Simulation summary

GGA-PBEsol predicts that anatase TiO2 co-doped with 1 Y and 1 Sb on Ti sites per 8 formula units (lowest-energy configuration found, relaxed to zero stress, space group P1, parent anatase axes with a ≤ b, single domain at 0 K and constant strain) (remark: the same calculation in r2SCAN+rVV10 missed its lab check; functionals disagree on whether it's polar; seems to include a switch that may be irreversible; the cell is polar, so this may be a frozen ferroelectric's response) has a permittivity between fields of ±1 MV/cm (along b) of 92.6, a polarization induced by 1 MV/cm (along b, in the stiffer sense) of 4.20 μC/cm², an energy density stored at 1 MV/cm (along b, in the stiffer sense) of 2.02 J/cm³, a polarization induced by 1 MV/cm (along b, in the softer sense) of 12.02 μC/cm² and an energy density stored at 1 MV/cm (along b, in the softer sense) of 2.20 J/cm³.

rev-vdW-DF2//r2SCAN+rVV10 gives the reaction O-SiMe2(NMe2)* + O3 → O-SiMe(NMe2)(CH2-OOOH)* (oxidant's insertion; following O-H* + SiMe2(NMe2)2 → O-SiMe2(NMe2)* + HNMe2; the grafted Si is bonded to one O of the surface) on SiO2(101) surface (α-cristobalite) bearing 4.9 OH/nm² as single silanols (surface supercell of 1.63 nm²) (remark: not checked against measurements; an electron probably moves on adsorption; the surface has already gained unpaired spins) an adsorption energy before reaction (negative if bound) of -0.44 eV.

r2SCAN on HSE06 geometries gives a vacant As site complexed with N replacing As in GaAs (charge 0, spin 1/2, about C1 symmetry, nucleus: As with 4 Ga at 2.44 to 2.56 Å, 2.56 Å from the atom with the most spin) (remark: this charge is never the stable one; the isotropic part lacks core polarization; in a test radical the isotropic part was over 25% off the all-electron value) an isotropic ⁷⁵As hyperfine coupling a of 173 MHz and an axial ⁷⁵As hyperfine coupling b (A∥ = a + 2b) of 23.1 MHz.

rev-vdW-DF2 gives Ti(NH2)F* dissociation to Ti(NH2)* + F* on the TiN(100) surface exposing both N and Ti (remark: this method missed its lab check) an activation barrier from the adsorbed reactant of 1.94 eV.

HSE06 on r2SCAN geometries predicts that an O atom (bonded to 1 Ga and 2 Zn; to 1 In, 1 Ga and 2 Zn without the defect; 2.53 Å from the defect) at interstitial H (charge +1; as a hydroxyl; nearest metals Ga at 2.4 Å, Zn at 2.5 Å, In at 2.7 Å, Ga at 2.8 Å and In at 3.1 Å) in InGaZnO4 in the amorphous state (remark: such values missed their lab check; a learned potential made the glass) has a quadrupole coupling C_Q of ¹⁷O of -3.56 MHz.

GGA-PBEsol gives rutile TiO2 with 2 Ti replaced by Sc and 1 by Mo in a supercell of 8 formula units (T = 0 K, single domain, strain fixed at the zero-stress geometry, most favorable configuration found, SG Imm2, ideal rutile cell axes, a ≤ b) (remark: the same calculation in r2SCAN+rVV10 missed its lab check; the cell is polar, so this may be a frozen ferroelectric's response; undoped rutile TiO2 comes out much too soft) a lowest principal static permittivity of 22.9, a middle principal static permittivity of 56.1 and a highest principal static permittivity of 102.

LAK on r2SCAN geometries predicts that an O atom (bonded to 2 In and 2 Zn; 2.90 Å from the defect) at interstitial H (charge -1; as H on metal; nearest metals In at 1.7 Å, Ga at 2.5 Å, Ga at 2.6 Å, Zn at 3.2 Å and Ga at 3.3 Å) in amorphous indium gallium zinc oxide with an atomic ratio of In:Ga:Zn = 2:2:1 (remark: such values missed their lab check; a learned potential made the glass; usually not the lowest form at this charge; includes a lasting rearrangement of the glass) has a quadrupole coupling C_Q of ¹⁷O of 0.99 MHz.

ωB97M-V//ωB97X-D3(BJ) gives the gas-phase dissociative ionization e⁻ + Ru(acac)2 → Ru(acac)⁺ + acac + 2 e⁻ (acac: acetylacetonato) (remark: not checked against measurements) a thermochemical threshold energy at 0 K of 10.96 eV.

ωB97M-V//ωB97X-D3(BJ) predicts that the gas-phase dissociation AlH(iPr) → AlH + iPr (remark: not checked against measurements) has a bond dissociation energy at 0 K of 1.38 eV.

HSE06 (relaxed in HSE06) gives O-site F in amorphous Ga-Zn mixed oxide ([Ga]:[Zn] = 1:5) (4-fold O site, pre-defect Zn–O distances 1.96/2.00/2.02/2.03 Å) (remark: a learned potential made the glass; not checked against measurements; one site in one model) a reaction energy of filling the O vacancy (negative if favourable) (from ½F2, charge 0 when empty and +1 when filled, Fermi level at the conduction band minimum) of -3.84 eV and a reaction energy of filling the O vacancy (negative if favourable) (from ½F2, charge +2 when empty and +1 when filled, Fermi level at the conduction band minimum) of -5.09 eV.

r2SCAN+rVV10 predicts that a free-standing (0001) film of 4 cation layers cut from wurtzite (P63mc) ZnO (2×2 cell, with 2 × (F⁻ added on the positive face and H⁺ added on the negative face) per 36 Å² cell) (remark: not checked against measurements) has a change from the bulk in the spacing between cation layers 1 and 2 (counted from the polarization's positive face) of 0.1 %, a change from the bulk in the spacing between cation layers 2 and 3 (counted from the polarization's positive face) of 0.2 % and a change from the bulk in the spacing between cation layers 3 and 4 (counted from the polarization's positive face) of 0.6 %.

HISS + one-dimensional multiphonon theory with HSE06 coupling predicts that Ca replacing Zr in baddeleyite (ZrO2) (net magnetization 0 μB (q = 0), 1 μB (q = -1)) (remark: one charge is never the lowest (negative U); the carrier changes its orbital on the way; one vibration describes it poorly; from an extrapolated curve; such values missed their lab check badly, and real capture can be far faster) has a direct multiphonon capture cross-section at 300 K (electron capture at charge 0) of 3.8e-16 cm².

HSE06-D3(BJ)//r2SCAN+rVV10 gives the etch step NF3(g) → F (on 1 Ge) + NF2 (near the surface, with no covalent bond to it) (NF3 breaking its N-F bond) on bare Ge(111), with adatoms and rest atoms (2×2) (cell area 1.66 nm²) (remark: not checked against measurements; the path was followed in a higher electronic state) a reaction energy (from the separated reactants to the product) of -1.93 eV.

HSE06 on r2SCAN+rVV10 geometries gives w-AlN:B with B at 25% of cation sites (zero stress, one Al36B12N48 SQS supercell, best unconstrained minimum-energy path found for switching 48 f.u.) (remark: not checked against measurements) a switching barrier of 60.2 meV per formula unit.

HSE06 (partly with r2SCAN force constants) + T-matrix and Boltzmann transport predicts that B replacing Ga in α-Ga2O3 (1×10²⁰ cm⁻³ neutral defects, B displaced from the lattice site after relaxation) (remark: the same calculation in r2SCAN missed its lab check; the change in the bonds probably reaches beyond the atoms calculated) has a mean phonon-defect scattering rate from the force-constant change alone (1.5 THz) of 3.3 ns⁻¹, a mean phonon-defect scattering rate from the force-constant change alone (2 THz) of 13 ns⁻¹, a mean phonon-defect scattering rate from the force-constant change alone (3 THz) of 150 ns⁻¹, a mean phonon-defect scattering rate from the force-constant change alone (4 THz) of 120 ns⁻¹, a mean phonon-defect scattering rate from the force-constant change alone (6 THz) of 120 ns⁻¹ and a mean phonon-defect scattering rate from the force-constant change alone (8 THz) of 150 ns⁻¹.

HISS predicts that self-trapped holes (peroxide, charge state +2) in amorphous In-Ga-O (In:Ga = 2:1) (on atoms up to a few Å from a valence-band-edge O atom initially bound to Ga at 1.88 Å and to In at 2.09 and 2.55 Å) (remark: a learned potential made the glass; not checked against measurements, and a related check on crystals missed; one site in one model) has a transition level below conduction band (+2/0) of 1.59 eV and a transition level above valence band (+2/0) of 1.70 eV.

GGA-PBEsol gives Be-doped rock-salt MgO (1 Be replacing Mg in 16 formula units) ((111) film clamped to the lattice of VN, space group Cm, pseudocubic axes a ≤ b ≤ c, single domain at 0 K and fixed strain) (remark: not checked against measurements; r2SCAN+rVV10 misses the rise in permittivity seen in real (Be,Mg)O films) a permittivity between fields of ±1 MV/cm (normal to the film) of 10.5, a polarization induced by 1 MV/cm (normal to the film, in the stiffer sense) of 0.84 μC/cm² and an energy density stored at 1 MV/cm (normal to the film, in the stiffer sense) of 0.42 J/cm³.

r2SCAN-D4/SMD//B3LYP-D4 predicts that the reaction [Al(OH)3–NH2]⁻(aq) + HF(aq) (Al–N cleavage, cluster model of AlN in alkali) (plus 3 explicit H2O, etchant conc. 1 M, route beginning with attachment of the incoming group to the metal) (remark: this method missed its lab check; includes the metal's uptake of water; the metal may hold too few waters) has a Gibbs energy of the reactant complex relative to the separated reactants (25 °C) of -71.8 kJ/mol, a Gibbs energy of the first transition state relative to the separated reactants (Al-F forms, 25 °C) of -66.9 kJ/mol, a Gibbs energy of the intermediate relative to the separated reactants (with the bond whole and a new group other than water on the metal, 25 °C) of -111.6 kJ/mol, a Gibbs energy of the second transition state relative to the separated reactants (Al-N breaks, 25 °C) of -98.2 kJ/mol and a Gibbs energy of the product complex relative to the separated reactants (25 °C) of -110.3 kJ/mol.

RPBE on rescaled r2SCAN geometries predicts that a freestanding [100]-oriented nanowire, 1.07 nm in diameter, of Au (space group Fm-3m, No. 225) (21-atom repeat unit) has a density of states at the Fermi level of 0.403 states/(eV atom).

HISS gives an O vacancy with added F near the interface of Al2O3 on GaN(0001) (0.8 Å into amorphous Al2O3 from interface 1 (Ga face, (0001), of GaN)) (remark: one site in one model; not checked against measurements) a binding energy (positive if bound) relative to a free F atom (charge +1 before and after) of 6.74 eV and a binding energy (positive if bound) relative to a free F atom (Fermi level at the CBM of GaN) of 4.97 eV.

detailed balance with unit sticking on rev-vdW-DF2 predicts that AlH2(CH2CHCH2) adsorbed on Al/Rh-terminated RhAl(110) (remark: this method missed its lab check on binding energies) has a log10 of the desorption rate constant in s⁻¹ (200 °C) of -17.2, a log10 of the desorption rate constant in s⁻¹ (300 °C) of -11.4 and a log10 of the desorption rate constant in s⁻¹ (400 °C) of -7.3.

ωB97M-V/C-PCM//B3LYP-D4 gives HF-induced splitting of Si(CH3)(NH2)2-NHSiH3 (SiCN model cluster) at its Si–N bond under aqueous conditions (1 M etchant, 3 more waters treated explicitly, associative channel) (remark: this method missed its lab check; the change with temperature is unreliable; probably overstates the barrier, as another protonated group would leave first; ωB97M-V's Si-N barriers are far below those from measured etch rates) a log10 of the Eyring rate per bond in s⁻¹ (80 °C, 1 mol/L of etchant) of 2.3.

r2SCAN+rVV10 predicts that one Ir adatom on free-standing monolayer 1H-MoS2 with a 21.8° pentagon-heptagon tilt boundary containing Mo-Mo bonds (where the adatom comes to rest) (remark: the spin state depends on the k-mesh) has a Hirshfeld moment of Ir of 0.52 μB and a net spin moment of 3 μB.

r2SCAN+rVV10 predicts that w-ZnO:Mg with Mg at 16.7% of cation sites ((0001) growth plane, -3% biaxial strain, disorder represented by a single quasi-random Zn40Mg8O48 supercell) (remark: not checked against measurements) has a lattice constant a of 3.135 Å and a lattice constant c of 5.336 Å.